Calculations on orthorhombic Ca₂Al [Pnma, #62] with r2SCAN meta-GGA yield a resistivity times mean free path along worst axis of 62.2 ×10⁻¹⁶ Ω m².
Calculations on Mg15Zr [P-6m2] with r2SCAN meta-GGA yield an electrons per atom (filled shells, Zr 4d) of 4.0 and a band centre from the Fermi level (filled shells, Zr 4d) of -1.05 eV.
Calculations on triclinic EuSe₂O₅ [P1̄, #2] with r2SCAN meta-GGA yield a formation energy of -1.59 eV/atom.
Calculations on monoclinic CaLaRhGe₂ [C2/m, #12] with r2SCAN meta-GGA yield an elastic constant (C11) of 75.1 GPa, an elastic constant (C12) of 63.7 GPa, an elastic constant (C13) of 55.4 GPa, an elastic constant (C22) of 118 GPa, an elastic constant (C23) of 59.4 GPa and an elastic constant (C33) of 112 GPa.
With r²SCAN + SOC, we obtain for Pb2BrF3 [C2/m] a valence spin splitting of 0.00 meV, a valence spin splitting coefficient α of 0.00 eV Å, a conduction spin splitting of 0.00 meV and a conduction spin splitting coefficient α of 0.00 eV Å.
Calculations on hexagonal Tb₅Sb₃ [P6₃/mcm, #193] with r²SCAN+rVV10 (remark: 4f levels left out) yield a theoretical band gap with spin-orbit coupling of 0.00 eV.
Calculations on triclinic Cs₂Li₂SiSe₄ [P1̄, #2] with r²SCAN+rVV10 yield an electron mass (at 19° from b) of 0.34 m_e, an electron mass (at 19° from the normal to the ab plane) of 0.47 m_e and an electron mass (at 11° from a) of 0.98 m_e.
Calculations on orthorhombic C₅H₆Br₂N₂ [Cmce, #64] with r²SCAN+rVV10 yield a bulk over shear modulus of 3.23, a longitudinal sound speed of 3.07 km/s, a transverse sound speed of 1.44 km/s, a mean sound speed of 1.62 km/s, a Debye temperature of 208 K and a minimum lattice thermal conductivity of 0.62 W/(m K).
With r2SCAN meta-GGA, we obtain for Hf4Se5S [C2/m] a mean Bader charge (Hf) of 1.87 e, a mean Bader charge (Se) of -1.11 e and a mean Bader charge (S) of -1.94 e.
Calculations on tetragonal CsTlGeI₄ [I4mm, #107] with r²SCAN+rVV10 shifted to the HSE06 gap yield a refractive index at 589 nm (across c) of 3.04 and a refractive index at 589 nm (along c) of 2.55.
With r2SCAN meta-GGA, we obtain for Na2CrSb2S6 [C2/m] a sizes of spin moments (with spin-orbit coupling, Cr) of 2.65 μB and a net spin moment (with spin-orbit coupling) of 2.40 μB per formula unit.
With r²SCAN+rVV10, we obtain for orthorhombic NiBi₂ [Pnma, #62] a colour CIELAB (L*) of 82, a colour CIELAB (a*) of 1, a colour CIELAB (b*) of 2 and a colour CIELAB (C*) of 2.
Calculations on VFeCo2 [R-3m] with r2SCAN meta-GGA yield a field gradient Vzz (Fe) of -2.28 ×10²¹ V/m², a field gradient's asymmetry (Fe) of 0.23, a field gradient Vzz (Co) of 1.38 ×10²¹ V/m², a field gradient's asymmetry (Co) of 0.48, a quadrupole coupling size (Co) of 14.0 MHz and a highest NQR line (Co) of 2.93 MHz.
With r2SCAN meta-GGA, we obtain for ScMgZrIr [F-43m] a states at the Fermi level per eV per atom of its element (Sc 3d) of 0.13, a states at the Fermi level per eV per atom of its element (Zr 4d) of 0.26 and a states at the Fermi level per eV per atom of its element (Ir 5d) of 0.047.
Calculations on cubic Sr₂HfRuO₆ [Fm3̄m, #225] with r2SCAN meta-GGA yield a mean Bader basin volume (Sr) of 16.4 Å³, a mean Bader basin volume (Hf) of 9.5 Å³, a mean Bader basin volume (Ru) of 10.2 Å³ and a mean Bader basin volume (O) of 12.9 Å³.
With r²SCAN+rVV10, we obtain for orthorhombic K₂As₃ [Fmmm, #69] an energy above hull of 0.0 meV/atom, a cohesive energy of 2.74 eV/atom and a density of 3.27 g/cm³.
With r2SCAN meta-GGA, we obtain for orthorhombic Y₂Rh₃Sn₅ [Cmc2₁, #36] (remark: metallic, and in good metals electrons carry most of the heat) an electronic thermal conductivity by Wiedemann Franz at 300 K of 18 W/(m K), a bulk over shear modulus of 2.42, a longitudinal sound speed of 4.46 km/s, a transverse sound speed of 2.30 km/s, a mean sound speed of 2.58 km/s, a Debye temperature of 278 K and a minimum lattice thermal conductivity of 0.66 W/(m K).
Calculations on Ni2Rh9Ir [P4/mmm] with r2SCAN meta-GGA yield a sizes of spin moments (with spin-orbit coupling, Ni) of 0.97 μB.
Calculations on Sr2InIrO6 [C2/m] with r2SCAN meta-GGA yield a formation energy of -2.07 eV/atom.
Calculations on rhombohedral Y₄Ag₂InGa [R3̄m, #166] with r2SCAN meta-GGA yield a bulk modulus of 70 GPa.
Calculations on Sr2ZnAsP [P21/m] with r²SCAN+rVV10 yield a formation energy of -1.07 eV/atom.
With r2SCAN meta-GGA, we obtain for hexagonal Sc₄C₂SeS [P6̄m2, #187] a bulk modulus of 128 GPa.
With r2SCAN meta-GGA, we obtain for triclinic PtAuF₆ [P1̄, #2] an elastic constant (C44) of 30.3 GPa, an elastic constant (C55) of 12.1 GPa, an elastic constant (C66) of 15.5 GPa, an elastic constant (C14) of 7.8 GPa, an elastic constant (C15) of 4.7 GPa and an elastic constant (C16) of -2.5 GPa.
With r2SCAN meta-GGA, we obtain for rhombohedral Hf₂Co₃Ir [R3̄m, #166] a states at the Fermi level of 0.58 per eV per atom.